First-principles data

The complex formed by Be at the Si position and B at the Si position (Be_Si–B_Si) in 4H-SiC (P6₃mc, No. 186) (4H polytype, charge 0, spin 1/2, on the hexagonal site of Si and the hexagonal site of Si, about C1 symmetry, nucleus: Si with 4 C at 1.86 to 1.93 Å, 1.86 Å from the atom with the most spin) was studied in HSE (remark: the cell is far too small for this state; the isotropic part lacks core polarization), where its weakest principal silicon-29 hyperfine coupling equals 9.20 MHz, its ²⁹Si principal hyperfine coupling constant (intermediate in magnitude) equals 11.7 MHz and its silicon-29 hyperfine interaction along the principal axis of strongest coupling equals 12.3 MHz.

Within HSE, C on Si's site next to Hf on Si's site in beta-Si3N4 (P63/m) (charge -1, spin 1/2, about Cs symmetry, nucleus: Si with 4 N at 1.73 to 1.74 Å, 2.65 Å from the atom with the most spin, mean of 2 alike) (remark: the isotropic part lacks core polarization) is found to have a weakest principal silicon-29 hyperfine coupling of -26.3 MHz, a ²⁹Si principal hyperfine coupling constant (intermediate in magnitude) of -27.3 MHz and a silicon-29 hyperfine interaction along the principal axis of strongest coupling of -32.6 MHz.

Within HSE, the complex formed by the Mn interstitial and Au on a lattice site (Mnᵢ–Au_Si) in diamond cubic Si (Fd3̄m, No. 227) (charge +1, spin 3/2, about C3v symmetry, nucleus: Si with 4 Si at 2.34 to 2.35 Å, 4.84 Å from the atom with the most spin, mean of 3 alike) (remark: may be spin-contaminated; sensitive to the k-mesh; the isotropic part lacks core polarization) is found to have a weakest principal silicon-29 hyperfine coupling of -5.89 MHz, a ²⁹Si principal hyperfine coupling constant (intermediate in magnitude) of -5.94 MHz and a silicon-29 hyperfine interaction along the principal axis of strongest coupling of -6.89 MHz.

Si on Hf's site next to Si on Hf's site in HfSiO4 (I41/amd) (charge +2, spin 1, about C1 symmetry, nucleus: Si with 4 O at 1.60 to 1.70 Å, 1.7 Å from the atom with the most spin) was studied in HSE (remark: the isotropic part lacks core polarization), where its weakest principal silicon-29 hyperfine coupling equals 15.5 MHz, its ²⁹Si principal hyperfine coupling constant (intermediate in magnitude) equals 16.6 MHz and its silicon-29 hyperfine interaction along the principal axis of strongest coupling equals 17.3 MHz.